First-principles data

We ran DFT (r2SCAN) on AlMg3Ca2 (P6_3/mmc) and found that its share of sunlight that a flat surface absorbs is 27 %, its plasmonic quality −ε1/ε2 at 300 nm is 0.88, its reflectance at 300 nm is 53 % and its transmittance of daylight through a film 10 nm thick is 29 %.

We ran DFT (r2SCAN) on PdMnLa2O6 (R-3) and found that its formation energy is -2.59 eV/atom.

We ran time-dependent LDA on TcK2Cl6 (Fm-3m) and found that its main peak of electron energy loss by TDDFT is 23.3 eV.

We ran r²SCAN+U+rVV10 fit to orders on CrMnTlCl6 (F-43m) (transition: Curie) and found that its mean-field Curie temperature by the fit to orders is 267 K, its Curie-Weiss temperature by the fit to orders is 249 K, its magnon bandwidth by the fit to orders is 77 meV and its spin-wave stiffness by the fit to orders is 127 meV Å².

We ran r²SCAN+rVV10 on VMgAgO4 (Cmcm) and found that its density is 4.91 g/cm³, its energy above competing phases is 22 meV/atom and its cohesive energy is 5.29 eV/atom.

When LuN6 (P63/m) is calculated with DFT (r2SCAN), the density is 4.00 g/cm³, the energy above competing phases is 443 meV/atom, the cohesive energy is 4.88 eV/atom and the states at Fermi level is 0.32 per eV per atom.

We ran G0W0 with spin-orbit coupling on Ra2AsCl (R-3m) and found that its theoretical band gap is 2.07 eV.

When ZnTl2F4 (I4/mmm) is calculated with DFT (r2SCAN), the density is 7.79 g/cm³, the energy above competing phases is -2 meV/atom and the cohesive energy is 3.53 eV/atom.

We ran DFT (r2SCAN) on GaOF (Pmn2_1) and found that its theoretical band gap is 2.87 eV.

When AuCsH4 (I4/mcm) is calculated with r²SCAN+rVV10, the formation energy is -0.14 eV/atom.

When VHgO3 (P-1) is calculated with derived from perturbation theory for the dielectric response (r²SCAN), the birefringence within the layers is 0.282.

When Zr2Se3 (R-3m) is calculated with r²SCAN+D4, the magnetic moment is 0.00 μB/atom.